the reaction Co(iPr-amd)2* → Co(CH3CH(CH2)NC(CH3)NCH(CH3)CH3)(iPr-amd)* + H* on Co/Si-terminated CoSi(100) precovered with 10.2 H per nm², 1.56 nm² cell, iPr-amd: N,N'-diisopropylacetamidinate; harmonic transition-state theory on rev-vdW-DF2 (remark: this method missed its lab check on clean surfaces' barriers; may be too fast, as any rise to the separated fragments isn't counted); log10 of the reaction probability per collision from the gas (300 °C, if the layer doesn't block it): 0.0
decomposition of surface-bound RhCl3 to surface-bound RhCl2 and Cl on Si-terminated MnP-type RhSi(011) (b < a < c) bearing a Rh precoverage of 20.2 per nm², surface cell area 1.58 nm²; harmonic transition-state theory on optB88-vdW//rev-vdW-DF2 (remark: the same calculation in rev-vdW-DF2 missed its lab check on clean surfaces' barriers; the saddle is mainly another motion than the bond's breaking; may be too fast, as any rise to the separated fragments isn't counted); log10 of the reaction probability per collision from the gas (300 °C): 0.0
surface reaction (CH3)2NNH2(ads) → N(CH3)2(ads) + NH2(ads) on CH2CHCH2-covered Rh(111) (3.0 CH2CHCH2 per nm²), surface cell area 1.01 nm²; harmonic transition-state theory on rev-vdW-DF2 (remark: this method missed its lab check on clean surfaces' barriers; any barrier to entering the layer is left out; may be too fast, as any rise to the separated fragments isn't counted); log10 of the reaction probability per collision from the gas (300 °C, if the layer doesn't block it): -0.3
SiH4* → SiH3* + H* on Mo(321) precovered with 5.4 Si/nm², surface cell area 1.11 nm²; harmonic transition-state theory on rev-vdW-DF2 (remark: this method missed its lab check on clean surfaces' barriers); log10 of the reaction probability per collision from the gas (300 °C): 0.0
reaction N2H4* → 2 NH2* on Ir(111) precovered with 2.5 Me-amd per nm², 1.61 nm² cell, Me-amd: N,N'-dimethylacetamidinate; harmonic transition-state theory on RPBE//rev-vdW-DF2 (remark: any barrier to entering the layer is left out); log10 of the reaction probability per collision from the gas (300 °C, if the layer doesn't block it): -7.2
surface reaction SiHCl3_ad → SiCl3_ad + H_ad on Si-terminated NbSi2(10-12) in the presence of 6.5 coadsorbed Br per nm², surface cell area 1.53 nm²; harmonic transition-state theory on optB88-vdW//rev-vdW-DF2 (remark: the same calculation in rev-vdW-DF2 missed its lab check on clean surfaces' barriers; the barrier may be too high, as the path starts above the reactants' lowest state; the surface itself rearranges; the layer rearranges into a higher form than its reference, and a lower one may exist; may be too fast, as any rise to the separated fragments isn't counted); log10 of the reaction probability per collision from the gas (300 °C, if the layer doesn't block it): -13.1
the reaction RuF5* → RuF4* + F* on Al-terminated RuAl(100) precovered with 14.9 Al per nm², 1.07 nm² cell; harmonic transition-state theory on rev-vdW-DF2 (remark: this method missed its lab check on clean surfaces' barriers; the surface itself rearranges; the layer is metastable; may be too fast, as any rise to the separated fragments isn't counted; further bonds break past the saddle); log10 of the reaction probability per collision from the gas (300 °C): 0.0
reaction Si2Cl6* → 2 SiCl3* on Si-terminated PtSi(011) (axes b < a < c) precovered with 5.7 Cl per nm², surface cell area 1.58 nm²; harmonic transition-state theory on optB88-vdW//rev-vdW-DF2 (remark: the same calculation in rev-vdW-DF2 missed its lab check on clean surfaces' barriers; the layer rearranges into a higher form than its reference, and a lower one may exist; a lower path, on which other bonds change too, may exist; may be too fast, as any rise to the separated fragments isn't counted); log10 of the reaction probability per collision from the gas (300 °C, if the layer doesn't block it): -34.3
reaction Ni(iPr-amd)2* → Ni(CH3CH(CH3)NC(CH3)NC(CH3)CH3)(iPr-amd)* + H* on Al/Ni-terminated NiAl(110) precovered with 0.6 iPr-amd per nm², 1.64 nm² cell, iPr-amd: N,N'-diisopropylacetamidinate; harmonic transition-state theory on optB88-vdW//rev-vdW-DF2 (remark: the same calculation in rev-vdW-DF2 missed its lab check on clean surfaces' barriers; any barrier to entering the layer is left out; may be too fast, as any rise to the separated fragments isn't counted); log10 of the reaction probability per collision from the gas (300 °C, if the layer doesn't block it): -2.2
H loss from adsorbed HCOOH to give HCOO* and H* on Ru(0001) after preadsorption of 1.9 C5H5 per nm², surface cell area 1.59 nm²; harmonic transition-state theory on optB88-vdW//rev-vdW-DF2 (remark: the same calculation in rev-vdW-DF2 missed its lab check on clean surfaces' barriers; any barrier to entering the layer is left out); log10 of the reaction probability per collision from the gas (300 °C, if the layer doesn't block it): 0.0
dissociation of adsorbed SiH3Cl into SiH2Cl* and H* on Si-terminated CoSi2(111) bearing 6.3 CH2CHCH2 per nm², surface cell area 1.12 nm²; harmonic transition-state theory on rev-vdW-DF2 (remark: this method missed its lab check on clean surfaces' barriers; the barrier may be too high, as the path starts above the reactants' lowest state; the surface itself rearranges; the layer rearranges into a higher form than its reference, and a lower one may exist; the search may have missed a lower arrangement of the layer; a lower path may have been missed; DFT didn't follow the whole path); log10 of the reaction probability per collision from the gas (300 °C, if the layer doesn't block it): -19.4
dissociation of adsorbed SiH2I2 into SiHI2* and H* on Si-terminated TaSi2(10-12) bearing 7.9 CH3O per nm², surface cell area 1.53 nm²; harmonic transition-state theory on r2SCAN+rVV10//rev-vdW-DF2 (remark: the same calculation in rev-vdW-DF2 missed its lab check on clean surfaces' barriers; the layer has a lower arrangement that the search missed; the surface itself rearranges; counts from the reactant's rearranged layer; the top may be too high, as its layer is in a higher form than the reactant's; the search may have missed a lower arrangement of the layer; may include a further rebuilding of the surface); log10 of the reaction probability per collision from the gas (300 °C, if the layer doesn't block it): -14.1
the reaction AlCl3* → AlCl2* + Cl* on Al-terminated Al3Ta(110) precovered with 8.6 Cl per nm², 1.4 nm² cell; harmonic transition-state theory on RPBE//rev-vdW-DF2 (remark: the layer has a lower arrangement that the search missed; the barrier may be far too high, as the path may not begin at the reactant's lowest pose; the surface itself rearranges; may include a further rebuilding of the surface; no saddle, and the path may rise further; may be too fast, as any rise to the separated fragments isn't counted); log10 of the reaction probability per collision from the gas (300 °C, if the layer doesn't block it): -33.1
reaction Sc(MeCp)3* → Sc(MeCp)2* + (MeCp)* on Al/Sc-terminated Al3Sc(111) precovered with 2.0 (MeCp) per nm², surface cell area 2.03 nm²; harmonic transition-state theory on optB88-vdW//rev-vdW-DF2 (remark: the same calculation in rev-vdW-DF2 missed its lab check on clean surfaces' barriers; the barrier may be too high, as the path starts above the reactants' lowest state; the surface itself rearranges; the layer rearranges into a higher form than its reference, and a lower one may exist; any barrier to entering the layer is left out; no saddle, and the path may rise further; may be too fast, as any rise to the separated fragments isn't counted); log10 of the reaction probability per collision from the gas (300 °C, if the layer doesn't block it): -0.8
the reaction Al(CH3)2Cl* → Al(CH3)Cl* + CH3* on Al/Ir-terminated IrAl(110) precovered with 9.8 F per nm², 1.02 nm² cell; harmonic transition-state theory on optB88-vdW//rev-vdW-DF2 (remark: the same calculation in rev-vdW-DF2 missed its lab check on clean surfaces' barriers; the layer has a lower arrangement that the search missed; the barrier may be too high, as the path starts above the reactants' lowest state; the saddle has no imaginary mode on a rigid slab; the surface itself rearranges; the layer rearranges into a higher form than its reference, and a lower one may exist; the search may have missed a lower arrangement of the layer; may include a further rebuilding of the surface; an earlier saddle may be higher; may be too fast, as any rise to the separated fragments isn't counted; further bonds break past the saddle); log10 of the reaction probability per collision from the gas (300 °C, if the layer doesn't block it): 0.0
reaction CO2* → CO* + O* on Si-terminated Mo3Si(110) precovered with 3.0 CO per nm², surface cell area 1.35 nm²; harmonic transition-state theory on optB88-vdW//rev-vdW-DF2 (remark: the same calculation in rev-vdW-DF2 missed its lab check on clean surfaces' barriers; any barrier to entering the layer is left out); log10 of the reaction probability per collision from the gas (300 °C, if the layer doesn't block it): -1.6